* clean (110) surface of molybdenum, band of the in-plane vibration of H bonded to three Mo (mixed with the up-and-down vibration of H bonded to three Mo; the higher in wavenumber of 2 such; one mode per cell) at the reacting site after the step NMe2* → MeN=CH2* + H* (earlier: NMe2 is adsorbed alone), 1.1 nm² surface cell: GGA-PBEsol (remark: such values missed their lab check in r2SCAN+rVV10; the product may have lower forms) ω_harm 833 cm-1
* amorphous In-Ga-Zn-O (In:Ga:Zn = 1:3:6), O atom (neighbours Ga at 1.89 Å (which has 4 O), Zn at 2.00 Å (4 O), In at 2.15 Å (5 O), Zn at 2.16 Å (3 O); 2.4 Å from the defect) at an O vacancy (charge 0; the missing O was bonded to 1 Ga and 3 Zn; nearest metals Zn at 1.5 Å, Ga at 2.2 Å, Zn at 2.4 Å, Zn at 2.6 Å and Ga at 3.1 Å): LAK on r2SCAN geometries (remark: such values missed their lab check; a learned potential made the glass; it may ionize in a larger cell) ¹⁷O quadrupole coupling C_Q (eQV_zz/h) -2.44 MHz, asymmetry parameter of the nuclear quadrupole interaction 0.69
* β-Si3N4(0001) with 6.0 NH2 and 6.0 NH per nm², band of the Si-N stretch of NH2 bonded to Si (mixed with the motion of the slab's own bonds; one mode per cell) at the reacting site before the step N-H* + SiCl4 → N-SiCl3* + HCl, 1.5 nm² cell: rev-vdW-DF2 (remark: not checked against measurements) IR intensity per cell with the field normal to the surface 17 km/mol
* (100) LiF, ligand transfer F* + Htfac → tfac* + HF (tfac = trifluoroacetylacetonate), which hands tfac to a top Li atom (originally bonded to 5 F), 1.18 nm² supercell: ωB97M-V//r2SCAN+rVV10 (remark: r2SCAN+rVV10 missed its lab check on barriers; a higher saddle may lie on the way; a lower path may exist; includes a rearrangement after desorption; the barrier may be largely the molecule's release from another site; the saddle may be that of another motion) overall energy barrier, desorption included (largest energy rise from any state to any later state) 1.96 eV
* wurtzite gallium(III) nitride [#186], V_Ga–Be_Ga pair, net spin moment: 2 μB for charge -2, 1 μB for charge -3: DD-r2SCAN (remark: the pair isn't bound at some charges) ΔQ (-2/-3) 1.68 amu^½ Å, ΔR_max between charge states -2 and -3 0.10 Å
* C-type yttria, Ge_Y–Ge_Y pair, charge +2, on the Y site with 6 O at 2.25 to 2.33 Å, atom: O with 1 Ge at 1.79 Å and 2 Y at 2.40 to 2.42 Å, 1.8 Å from the defect: HSE06 ΔSCF on r2SCAN geometries (remark: such values missed their lab check) E_B(O 1s) − E_B(O 1s, perfect crystal) 1.16 eV
* Pca2_1 HfO2 (101) slab in vacuum (8 cation layers), polar axis along c, 1 O per surface replaced by 2 F each, per 36 Å² cell: HSE06 on r2SCAN+rVV10 geometries (remark: not checked against measurements; includes the effect of the field from its faces' net charge; the bare film is only metastable; it may have no barrier to the lower form; only metastable) reaction energy relative to the bare film per O replaced by 2 F, consuming HF and releasing H2O (negative if favorable) -3.243 eV
* amorphous In-Zn oxide (In:Zn = 1:5), O atom (of a hydroxyl; neighbours Zn at 1.98 Å (which has 3 O), Zn at 2.01 Å (5 O), Zn at 2.08 Å (4 O); H at 0.996 Å; 1.0 Å from the defect) at interstitial H (charge -1; as a hydroxyl; nearest metals Zn at 2.4 Å, Zn at 2.4 Å, Zn at 2.4 Å, Zn at 2.6 Å and Zn at 2.7 Å): r2SCAN ΔSCF (remark: a learned potential made the glass; metals trap two of the electrons, and in HSE06 such forms are almost never as stable as charge +1; includes a lasting rearrangement of the glass; without the cell's charged background, about 0.2 eV higher per unit of positive charge) O 1s core-level binding energy shift relative to the O average in the defect-free film 1.41 eV
* amorphous SiO2 bearing 4.1 fluorine atoms per square nanometer, N atom (bonded to 2 C, and to Si of the surface) of intact adsorbed 1,2,4-triazole, coverage = 0.69/nm2: PBEsol ΔSCF on r2SCAN+rVV10 geometries (remark: its lab check passed, but had no case like this; one small patch, and a learned potential made the glass; the surface is metastable, as it has a lower form) N 1s binding energy (referenced to the vacuum level of the adsorbate-free surface, calibrated to one measured line) 406.54 eV
* amorphous Ga-Zn oxide (Ga:Zn = 1:1), H atom (neighbours Ga at 1.54 Å (which has 3 O); nearest O at 2.76 and 2.77 Å) at an O vacancy holding one H (charge +1; as H on metal; the missing O was bonded to 2 Ga and 1 Zn; nearest metals Ga at 1.8 Å, Ga at 2.7 Å, Zn at 3.0 Å, Zn at 3.5 Å and Ga at 3.6 Å): HSE06 on r2SCAN geometries (remark: such values missed their lab check, which had only other elements; a learned potential made the glass) NQCC C_Q for ²H 0.078 MHz, asymmetry parameter of the nuclear quadrupole interaction 0.04
* diniobium nitride [#162], vacancy-mediated migration of Sc, Nb-substitutional, in a pair with V_Nb, rich limits at Δμ_i = 0 or zero vacancy formation energy, whichever is reached first, without other compounds: optB86b-vdW on r2SCAN geometries (remark: the same calculation in r2SCAN missed its lab check; diffusion in real samples may be far faster) E_a for diffusion, equilibrium c_v, Nb-rich 6.24 eV, E_a for diffusion, equilibrium c_v, N-rich 4.67 eV
* reaction Al(C2H5)3* → Al(C2H5)2* + C2H5* on Al-terminated γ-TiAl(110) precovered with 8.8 Cl per nm², supercell area of 1.37 nm²: optB88-vdW//rev-vdW-DF2 (remark: the same calculation in rev-vdW-DF2 missed its lab check on clean surfaces' barriers; the surface itself rearranges; counts from the reactant's rearranged layer; the top may be too high, as its layer is in a higher form than the reactant's; the search may have missed a lower arrangement of the layer; may include a further rebuilding of the surface; the layer is metastable; any barrier to entering the layer is left out) transition-state level on the energy profile, with the gas-phase reactant as zero -0.45 eV